First-principles data

ordered Al0.75Ga0.25N (P-43m) was studied in LDA (remark: doubtful: it includes the strain energy of another functional's geometry), where its energy of mixing from AlN and GaN in the F-43m structure equals 0.248 meV/atom.